Benchmark for SiO2 (P6222)

Longitudinal speed of sound
- measured: 6.964 km/s (β-quartz, single crystal, 1000 K, Hill average from single-crystal constants, resonance)
- calculated, CHGNet 0.3.0 (machine-learned potential): 8.606 km/s
- calculated, rev-vdW-DF2: 8.999 km/s
- calculated, MACE-MPA-0 (machine-learned potential): 8.874 km/s
- calculated, BKS (force field): 9.216 km/s
- calculated, SevenNet-0 (machine-learned potential): 8.637 km/s
- calculated, GGA-PBE: 8.577 km/s